## CsVO3 (space group Pbcm), (010) surface, 6.1 Å film
HSEsol results
VBM depth below vacuum: 7.0 eV

## MnB3 (space group C2/m)
LDA results
magnetic moment: 0.2 Bohr magnetons per atom

## kotulskite (PdTe), neutral interstitial palladium (Pdᵢ), 32-atom host supercell
HSE results
mean density of states in a window of roughly ±0.4 eV centred on E_F: 0.416 states/eV per atom

## CdIn2SnAsP3 (space group Cm)
r²SCAN results
bulk elastic modulus: 64 GPa

## (112̄0)-oriented SrCuAs surface (space group P6̄m2), 6.2 Å thick film
GGA-PBEsol results
mean density of states in a window of roughly ±0.2 eV centred on E_F: 0.138 states/eV per atom

## W₇MoN₈ (space group P2), neutral tungsten vacancy defect (Vac_W) (site 4 of 4), 32-atom host supercell
SOGGA results
mean density of states in a window of roughly ±0.4 eV centred on E_F: 0.448 states/eV per atom

## La4N2O (space group R-3m), (11-20) surface, 7.2 Å film
r²SCAN results
E_surf: 0.9 J/m2

## Ga₅Al₃As₆Sb₂ (space group Pm)
GGA-PBEsol results
a-axis length: 8.189 angstrom
unit-cell edge length b: 4.093 angstrom
cell parameter along the c axis: 12.21 angstrom

## (110)-oriented Cs₂Ni₃S₄ surface (space group Fmmm), 5.0 Å thick film
r2SCAN+rVV10 results
maximum site-projected spin moment: 0.809 μB

## Zr₃NbPd₂, (110) film, approximately 10 Å thick, {110} in cubic notation
r²SCAN results
mean density of states in a window of roughly ±0.2 eV centred on E_F: 1.171 states/eV per atom

## PuCl₃ (space group P6₃/m), neutral interstitial helium (Heᵢ), 24-atom host supercell
r²SCAN results
remark: doubtful
mean density of states in a window of roughly ±0.4 eV centred on E_F: 0.751 states/eV per atom
spin polarisation in the vicinity of the Fermi level: 100 %

## Pt₃Sn₂ (space group Cmcm), neutral platinum vacancy defect (Vac_Pt) (9-fold site), 30-atom host supercell
optB88-vdW results
mean density of states in a window of roughly ±0.4 eV centred on E_F: 0.382 states/eV per atom

## (110)-oriented BaSr₄Ca₈ surface (space group C2/m), 5.2 Å thick film
r²SCAN results
E_surf: 0.5 J/m2

## Mg2Pt3Si (space group R-3m), neutral Mg-on-Si antisite, 24-atom cell, from the pure elements
rSCAN results
remark: doubtful: it includes the strain energy of another functional's geometry
E_f: 0.5 eV

## SnSSe (space group C2/c)
r2SCAN+D3(BJ) results
V/N: 25 Å³/atom

## Cu3TaS3Te (space group R3m), neutral Ta interstitial, 32-atom cell, from the pure elements
GGA-PBEsol results
E_f: 3.3 eV